the reaction N2H4* → 2 NH2* on Mo(110) precovered with 12.5 CO per nm², 1.12 nm² cell; rev-vdW-DF2; N-N distance in the transition state (breaking bond): 2.00 Å; magnitude of the transition state's imaginary frequency (rigid slab): 516 cm-1; net Bader charge on the adsorbate in the transition state: -0.15 e; zero-point correction to the forward barrier: -0.15 eV
Rh(100): N2H4* → 2 NH2*; rev-vdW-DF2; N-N distance in the transition state (breaking bond): 1.99 Å; magnitude of the transition state's imaginary frequency (rigid slab): 265 cm-1; net Bader charge on the adsorbate in the transition state: -0.07 e; zero-point correction to the forward barrier: -0.13 eV